{"formula": "PbVS3", "sg": "Pm-3m, cubic", "xc": "LDA+U", "near-Fermi-level density of states (DOS, window half-width ≈ 0.2 eV) [states/eV per atom]": 0.673}
{"formula": "BaPbGe2O6", "sg": "P4/mmm, tetragonal", "xc": "SCAN", "remark": "doubtful", "near-Fermi-level density of states (DOS, window half-width ≈ 0.2 eV) [states/eV per atom]": 0.015}
{"formula": "platinum silicide", "sg": "Pm-3m, cubic", "xc": "WC", "near-Fermi-level density of states (DOS, window half-width ≈ 0.2 eV) [states/eV per atom]": 0.327, "Fermi velocity averaged over the Fermi surface [10⁵ m/s]": 9.775}
{"formula": "CsLaSn2S6", "sg": "P4/mmm", "xc": "DFT-LDA", "near-Fermi-level density of states (DOS, window half-width ≈ 0.2 eV) [states/eV per atom]": 0.181}
{"formula": "TaAl2", "sg": "P6_222, hexagonal", "case": "under 16 GPa", "xc": "DFT (PBEsol)", "near-Fermi-level density of states (DOS, window half-width ≈ 0.2 eV) [states/eV per atom]": 0.667}
{"formula": "HfZrC2", "sg": "P4/mmm", "case": "-4.5% uniaxial strain along [100]", "xc": "DFT-LDA", "near-Fermi-level density of states (DOS, window half-width ≈ 0.2 eV) [states/eV per atom]": 0.139, "energy relative to the unstrained structure [meV per atom]": 36.55, "uniaxial stress (tension positive) [GPa]": -21.15}
{"formula": "Bi2TiAlO6", "sg": "P4/mmm, tetragonal", "case": "under 3 GPa", "xc": "DFT (PBE)", "near-Fermi-level density of states (DOS, window half-width ≈ 0.2 eV) [states/eV per atom]": 0.290}
{"formula": "AgIn", "sg": "P4/mmm, tetragonal", "xc": "rSCAN", "near-Fermi-level density of states (DOS, window half-width ≈ 0.2 eV) [states/eV per atom]": 0.331, "Fermi velocity averaged over the Fermi surface [10⁵ m/s]": 12.92}